Simulation summary

## Cr(C2H4O7P2)(H2O)4⁻ (aq), octahedral, quartet, ligand bound by 2 phosphoryl O, protonated at alcohol O; ligand, in any protonation state: 1-hydroxyethane-1,1-diphosphonate
B3LYP-D4/C-PCM with 12 explicit outer waters results
average Cr–O(phosphoryl) bond length: 1.938 Å
⟨r(Cr–OH2)⟩: 2.034 Å
number of H-bonds donated to outer-shell waters: 5
H-bond count with outer waters (solute as acceptor): 10